When PtCd3 intermetallic (space group C2/m) is calculated with r²SCAN, the mean distance from the Cd site to its 12 nearest neighbours is 3.001 Å.
We ran r²SCAN on Ni4CdSb (space group C2/m) and found that its mean distance from the Cd site to its 12 nearest neighbours is 2.709 Å.